Calculated properties

Sc₆BiSb₂S₃ (space group C2/m)
functional: PET-MAD-S 1.6 (machine-learned potential)
transverse speed of sound in a polycrystal: 3.107 km/s
elastic Debye temperature: 369.1 K

La2Ni8SiGe (space group Immm)
functional: PET-OMat-S (machine-learned potential)
transverse speed of sound in a polycrystal: 2.566 km/s
elastic Debye temperature: 350.4 K

YAgTeSe (space group Cmm2)
functional: PET-MAD-S 1.6 (machine-learned potential)
transverse speed of sound in a polycrystal: 1.944 km/s
elastic Debye temperature: 215.2 K

cadmium aluminum indium oxide CdAlInO₄ (space group Imma)
functional: GGA-PBEsol
transverse speed of sound in a polycrystal: 3.077 km/s
elastic Debye temperature: 447.9 K